Computed values

Formula  Symmetry  System  Theory  Remark  a$_{iso}$(²⁷Al) [MHz]  ²⁷Al anisotropic hyperfine constant b (A∥ = a + 2b) [MHz]
θ-Al2O3  C2/m  N on O's site next to interstitial H, charge +1, spin 1/2, on the O site with 3 Al at a mean 1.79 Å, about C1 symmetry, nucleus: Al with 5 O at 1.87 to 2.03 Å and 1 N at 1.91 Å, 1.91 Å from the atom with the most spin  PBEsol on HSE06 geometries  this charge is never the stable one; the isotropic part lacks core polarization  -25.8  0.82
wurtzite aluminum nitride  -  Ge incorporated on the Al sublattice adjacent to C incorporated on the N sublattice, charge -1, spin 1/2, about Cs symmetry, nucleus: Al with 4 N at 1.86 to 1.92 Å, 3.15 Å from the atom with the most spin  PBEsol on HSE06 geometries  this charge is never the stable one; the isotropic part lacks core polarization  17.5  1.43